Simulation summary

Crystal	Case	Theory	Remark	Transition level above valence band of monoclinic HfO2 (+2/0) [eV]
an O vacancy with added 2 H near the interface of monoclinic HfO2(001) on amorphous SiO2	0.5 Å into the monoclinic HfO2 from interface 2	DFT (r2SCAN)	one site in one model; a nearby site is lower; a lower state of another sort isn't counted; includes a wider rearrangement of the stack; the same calculation in HSE06 missed its lab check	2.17